- Zn3W2TeO12 [P2/c], (010) surface: r²SCAN E_vac − E_VBM 7.50 eV
- LiScO2 [R-3m], (0001) surface: r²SCAN E_vac − E_VBM 4.47 eV
- RbHf4Ta2N9 [Cmcm], (001) surface: r²SCAN E_vac − E_VBM 3.20 eV
- calcium metagermanate perovskite [Pnma], (120) surface: r²SCAN E_vac − E_VBM 6.84 eV